Simulation summary

F-43m phase of BAs with Be-for-B substitution at 3.12% of the B positions (doping level 1.1×10²¹ cm⁻³), periodic array of neutral dopants, at the undoped r2SCAN lattice, no spin-orbit coupling
functional: LAK on r²SCAN geometries
remark: not checked against measurements
E_VBM − E_F of the pure host at equal hole concentration with a homogeneous compensating background charge: 0.385 eV

γ-InSe (R3m) with Zn on 3.12% of the In sites (5.3×10²⁰ cm⁻³), bulk layered crystal, periodic array of neutral dopants, site beside 3 Se and 1 In (in its layer's lower half, along z), at the undoped r2SCAN+rVV10 lattice, site symmetry 3m, no spin-orbit coupling
functional: TASK on r²SCAN+rVV10 geometries
remark: not checked against measurements; another form is close in energy, and other methods may prefer it
E_VBM − E_F (pristine host, rigid bands, equal hole concentration): 0.325 eV
density of states at the Fermi energy for a rigid-band model of the pristine host with equal hole density: 2.8e+21 per eV per cm³

GaP (F-43m) with Be on 6.25% of the Ga sites (1.5×10²¹ cm⁻³), periodic array of neutral dopants, at the undoped r2SCAN lattice, no spin-orbit coupling
functional: r²SCAN
remark: not checked against measurements
E_VBM − E_F (pristine host, rigid bands, equal hole concentration): 0.335 eV
density of states at the Fermi energy for a rigid-band model of the pristine host with equal hole density: 7.3e+21 per eV per cm³

1.4×10²¹ cm⁻³ Mg-doped GaAlAs₂ (P-4m2 host, Al-site dopant fraction 12.5%), ordered alloy, periodic array of neutral dopants, at the undoped r2SCAN lattice, no spin-orbit coupling
functional: LAK on r²SCAN geometries
remark: not checked against measurements
E_VBM − E_F of the pure host at equal hole concentration with a homogeneous compensating background charge: 0.284 eV

Be-doped BP (F-43m, 6.7×10²⁰ cm⁻³, 1.56% of B sites substituted), periodic array of neutral dopants, at the undoped r2SCAN lattice, no spin-orbit coupling
functional: r²SCAN
remark: not checked against measurements
E_VBM − E_F of the pure host at equal hole concentration with a homogeneous compensating background charge: 0.229 eV

InAlP₂:Mg (P-4m2, [Mg] = 3.4×10²⁰ cm⁻³, 3.12% of In sites), ordered alloy, periodic array of neutral dopants, at the undoped r2SCAN lattice, no spin-orbit coupling
functional: LAK on r²SCAN geometries
remark: not checked against measurements
E_VBM − E_F (pristine host, rigid bands, equal hole concentration): 0.142 eV
density of states at the Fermi energy for a rigid-band model of the pristine host with equal hole density: 4.5e+21 per eV per cm³

Mg-doped InSb (F-43m, 9.0×10²⁰ cm⁻³, 6.25% of In sites substituted), periodic array of neutral dopants, at the undoped r2SCAN+rVV10 lattice, no spin-orbit coupling
functional: LAK on r²SCAN geometries
remark: not checked against measurements
E_VBM − E_F (pristine host, rigid bands, equal hole concentration): 0.305 eV
density of states at the Fermi energy for a rigid-band model of the pristine host with equal hole density: 4.9e+21 per eV per cm³

F-43m phase of AlP with Mg-for-Al substitution at 6.25% of the Al positions (doping level 1.5×10²¹ cm⁻³), periodic array of neutral dopants, at the undoped r2SCAN lattice, no spin-orbit coupling
functional: r²SCAN
remark: not checked against measurements
E_VBM − E_F (pristine host, rigid bands, equal hole concentration): 0.207 eV
density of states at the Fermi energy for a rigid-band model of the pristine host with equal hole density: 1.1e+22 per eV per cm³

Ge-doped GaSb (F-43m, 5.5×10²⁰ cm⁻³, 3.12% of Sb sites substituted), periodic array of neutral dopants, at the undoped r2SCAN+rVV10 lattice, no spin-orbit coupling
functional: LAK on r²SCAN geometries
remark: not checked against measurements
E_V − E_F: 0.252 eV
Fermi level position below the conduction band minimum: 0.975 eV

diamond-cubic Si (Fd-3m) with 3.12% of its atoms replaced by Zn (1.5×10²¹ cm⁻³), periodic array of neutral dopants, at the undoped r2SCAN lattice, no spin-orbit coupling
functional: HSE06 on r²SCAN geometries
remark: not checked against measurements
E_VBM − E_F of the pure host at equal hole concentration with a homogeneous compensating background charge: 0.614 eV

HfS₂ (P-3m1) with 2.08% of the S sites occupied by N (6.2×10²⁰ cm⁻³), bulk layered crystal, periodic array of neutral dopants, at the undoped r2SCAN+rVV10 lattice, no spin-orbit coupling
functional: LAK on r²SCAN+rVV10 geometries
remark: not checked against measurements
E_VBM − E_F of the pure host at equal hole concentration with a homogeneous compensating background charge: 0.126 eV

GaAlAs₂:Cd (P-4m2, [Cd] = 6.8×10²⁰ cm⁻³, 6.25% of Ga sites), ordered alloy, periodic array of neutral dopants, at the undoped r2SCAN lattice, no spin-orbit coupling
functional: TASK on r²SCAN geometries
remark: not checked against measurements
E_VBM − E_F (pristine host, rigid bands, equal hole concentration): 0.192 eV
density of states at the Fermi energy for a rigid-band model of the pristine host with equal hole density: 5.7e+21 per eV per cm³